Computed values

We ran r2SCAN meta-GGA on Si(111) contacted by Ni₂Si, with segregated Pt and found that its interfacial energy is 0.24 J/m2.

We ran r2SCAN meta-GGA on F-terminated diamond(110) contacted by TiRe and found that its interfacial energy is -4.13 J/m2.

We ran r2SCAN meta-GGA on AlN(0001̄) contacted by ErSb and found that its interfacial energy is 1.56 J/m2.

We ran r2SCAN meta-GGA on Ge(110) contacted by PtGe and found that its interfacial energy is 0.67 J/m2.

When β-Ga₂O₃(001) contacted by TaRu is calculated with r2SCAN meta-GGA, the interfacial energy is 0.25 J/m2.

When InAs(001) contacted by Zr₃Ga₂ is calculated with r2SCAN meta-GGA, the interfacial energy is -0.34 J/m2.

We ran r2SCAN meta-GGA on Ta2Si on Si(111), with segregated H and found that its interfacial energy is 1.42 J/m2.

When InP(110) contacted by Ti₃SiC₂ is calculated with r2SCAN meta-GGA, the interfacial energy is -0.69 J/m2.

We ran r2SCAN meta-GGA on AlN(0001̄) contacted by Nb₃Au and found that its interfacial energy is 2.10 J/m2.

When LaSe on InP(110) is calculated with r2SCAN meta-GGA, the interfacial energy is 0.27 J/m2.

When GaSb(001) contacted by Ti₃SiC₂ is calculated with r2SCAN meta-GGA, the interfacial energy is -0.63 J/m2.

We ran r2SCAN meta-GGA on GaN(0001̄) contacted by WNi₄ and found that its interfacial energy is 2.33 J/m2.